DFT results

## RhAl (CsCl prototype), Σ5 (310)[001] symmetric tilt GB, S on Rh site, substituting on the most compressed Rh site, one solute atom per 0.84 nm²
r²SCAN results
remark: not checked against measurements; the solute relaxes over 1 Å off that site
segregation energy from a substitutional site in bulk RhAl (negative if bound): -1.13 eV